Calculated properties

According to rVV10, Nb<sub>3</sub>Te<sub>2</sub> (I4/mmm) has a calculated band gap E<sub>g</sub> of 0.00 eV.

At the HSE level, K<sub>2</sub>PdO<sub>2</sub> (Immm) shows a calculated band gap E<sub>g</sub> of 3.35 eV.

According to optB88-vdW, PbWS<sub>4</sub> (P1) has a calculated band gap E<sub>g</sub> of 0.00 eV.

At the r²SCAN level, AuInPd<sub>2</sub> (Pmm2) shows a calculated band gap E<sub>g</sub> of 0.00 eV.

At the HSE level, ordered RbNa<sub>0.5</sub>Li<sub>0.5</sub>Te (P-4m2) shows a calculated band gap E<sub>g</sub> of 3.03 eV.

According to GGA-PBEsol, ordered In<sub>0.5</sub>GaAl<sub>0.5</sub>O<sub>3</sub> (R-3) (+1.5% (0001) biaxial strain) has a calculated band gap E<sub>g</sub> of 2.31 eV.

At the HSE03 level, WAlO<sub>4</sub> (Cmmm) shows a calculated band gap E<sub>g</sub> of 0.00 eV.

According to r²SCAN, CaSn<sub>3</sub>Se<sub>4</sub> (Pm-3m) has a calculated band gap E<sub>g</sub> of 0.00 eV.

According to SCAN+rVV10, Be<sub>3</sub>CdTe<sub>4</sub> (P-43m) (at the lattice parameters of Be<sub>3</sub>ZnTe<sub>4</sub>) has a calculated band gap E<sub>g</sub> of 2.00 eV.

At the PBEsol+D3 level, Cs<sub>2</sub>MgH<sub>4</sub> (I4/mmm) (-1.2% (100) biaxial strain) shows a calculated band gap E<sub>g</sub> of 2.92 eV.

At the DFT-LDA level, CsKS (R-3m) shows a calculated band gap E<sub>g</sub> of 2.06 eV.

At the Hartree-Fock level, In4AsPSb2 (I-4) (+2% uniaxial strain along [001]) shows a calculated band gap E<sub>g</sub> of 5.50 eV.